Calculated properties

a-Sn0.52Ge0.28W0.2O2.2 was studied in r2SCAN with HSE06's shift (remark: a learned potential made the glass), where its computed optical band gap (Tauc) equals 3.61 eV and its RI at 633 nm equals 1.957.
Within a learned potential, amorphous silica is found to have a ρ of 2.175 g/cm³, a number of atoms per unit volume of 65.40 atoms/nm³ and an average cation coordination of 4.001.
Within r2SCAN+rVV10, a-Te0.32Ge0.27As0.23Sb0.18 (remark: a learned potential made the glass) is found to have a ρ of 5.490 g/cm³, a tensile modulus of 29.6 GPa, a ⟨CN⟩ of 3.03, a mean nearest-neighbour bond distance of 2.663 Å and a formation energy per atom (E_form) of 0.0768 eV per atom.
Within r²SCAN, amorphous Zn42Ge29W20Ga9 oxide (remark: a learned potential made the glass) is found to have a zero-frequency dielectric constant of 9.99.
Within r2SCAN with HSE06's shift, a-Zn0.44Ge0.3W0.2Sn0.06O1.76 (remark: a learned potential made the glass) is found to have a computed optical band gap (Tauc) of 4.15 eV and a RI at 633 nm of 1.900.
Within r2SCAN with HSE06's shift, a-Zn0.51Si0.29W0.2O1.69 (remark: a learned potential made the glass) is found to have a computed optical band gap (Tauc) of 4.20 eV and a RI at 633 nm of 1.787.
amorphous silicon zirconium oxynitride (Zr/(Si+Zr) = 0.21, N/(N+O) = 0.4) was studied in r²SCAN (remark: a learned potential made the glass), where its zero-frequency dielectric constant equals 8.56.
Within r²SCAN, a-Si0.52B0.24Zn0.24O1.64 (remark: a learned potential made the glass) is found to have a zero-frequency dielectric constant of 5.19.
a-La0.64Nb0.36O1.86 was studied in r2SCAN+rVV10 (remark: a learned potential made the glass), where its ρ equals 5.790 g/cm³, its tensile modulus equals 79.9 GPa, its average cation CN equals 6.62, its mean nearest-neighbour bond distance equals 2.337 Å and its formation energy per atom (E_form) equals -3.47 eV per atom.
Within r2SCAN with HSE06's shift, a-Te0.5Ge0.31Se0.19 (remark: a learned potential made the glass; this method failed a lab check: Tauc gap, between like materials) is found to have a computed optical band gap (Tauc) of 0.742 eV.
a-ZnGaInOx (Zn:Ga:In = 69:25:6) was studied in r2SCAN with HSE06's shift (remark: a learned potential made the glass), where its RI at 633 nm equals 1.988.
Within a learned potential, amorphous silicon lanthanum oxynitride (La/(Si+La) = 0.2, N/(N+O) = 0.16) is found to have a ρ of 3.302 g/cm³, a number of atoms per unit volume of 70.49 atoms/nm³ and an average cation coordination of 4.55.
a-Si0.74K0.2Zr0.06O1.7 was studied in r2SCAN with HSE06's shift (remark: a learned potential made the glass), where its computed optical band gap (Tauc) equals 5.73 eV and its RI at 633 nm equals 1.509.
Within r2SCAN with HSE06's shift, a-Se-Ge-Te (25 at.% Ge and 25 at.% Te, balance Se) (remark: a learned potential made the glass) is found to have a RI at 1550 nm of 2.944.
amorphous Si78La22 oxynitride with 16% N was studied in r²SCAN (remark: a learned potential made the glass), where its zero-frequency dielectric constant equals 8.48.
a-S0.84Ge0.16 was studied in HSE06 (remark: a learned potential made the glass), where its computed gap without tail states equals 3.28 eV.
Within r2SCAN+rVV10, glassy Zn₀.₅₉Ge₀.₂₁W₀.₁₄Sn₀.₀₆Ox (remark: a learned potential made the glass) is found to have a ρ of 5.637 g/cm³, a tensile modulus of 74.6 GPa, an average cation CN of 4.55, a mean nearest-neighbour bond distance of 1.929 Å and a formation energy per atom (E_form) of -1.79 eV per atom.
a-Si0.84P0.16O2.08 was studied in r2SCAN with HSE06's shift (remark: a learned potential made the glass), where its computed optical band gap (Tauc) equals 7.85 eV and its RI at 633 nm equals 1.478.
Within r²SCAN, amorphous Si46Al30Y24 oxide (remark: a learned potential made the glass) is found to have a zero-frequency dielectric constant of 7.93.
Within r²SCAN, a-Te0.56Si0.21Ge0.15Se0.08 (remark: a learned potential made the glass) is found to have a zero-frequency dielectric constant of 12.6.
amorphous Zn55Sn45 oxide was studied in r2SCAN+rVV10 (remark: a learned potential made the glass), where its ρ equals 6.230 g/cm³, its tensile modulus equals 110 GPa, its average cation CN equals 5.08, its mean nearest-neighbour bond distance equals 2.041 Å and its formation energy per atom (E_form) equals -1.68 eV per atom.
amorphous silicon magnesium aluminum titanium oxynitride (Mg/(Si+Mg+Al+Ti) = 0.34, Al/(Si+Mg+Al+Ti) = 0.25, Ti/(Si+Mg+Al+Ti) = 0.06, N/(N+O) = 0.4) was studied in a learned potential, where its ρ equals 2.901 g/cm³, its number of atoms per unit volume equals 84.42 atoms/nm³ and its average cation coordination equals 4.347.
amorphous C63B32H5 at 2.732 g/cm³ was studied in r2SCAN+rVV10 (remark: a learned potential made the glass), where its tensile modulus equals 434 GPa, its ⟨CN⟩ equals 3.89, its mean nearest-neighbour bond distance equals 1.578 Å, its formation energy per atom (E_form) equals 0.456 eV per atom and its calculated pressure equals 11 GPa.
a-Ga0.54Ge0.26W0.2O1.93 was studied in r²SCAN (remark: a learned potential made the glass), where its zero-frequency dielectric constant equals 9.04.